Simulation summary

| Compound | System | Method | Remark | Core-level C 1s binding energy (from the Fermi level, calibrated to one measured line) [eV] |
|---|---|---|---|---|
| bare NiAl (110) substrate | C atom (bonded to 3 H and N; one of 2 alike) of intact adsorbed HNMe2, areal coverage of 1.08 per square nanometer | RPBE ΔSCF on r2SCAN+rVV10 geometries | its lab check passed, but had no case like this; the hole is probably overscreened in this small cell | 286.07 |